## gaseous InH3, name: indium trihydride
ωB97M-V//ωB97X-D3(BJ) results
In 5p character of the excess-electron orbital in the relaxed anion: 76 %
In 5s character of the excess-electron orbital in the relaxed anion: 12 %
H 1s character of the excess-electron orbital in the relaxed anion: 9 %
root-mean-square (RMS) radius of the orbital occupied by the extra electron in the geometry-optimized anion: 2.2 Å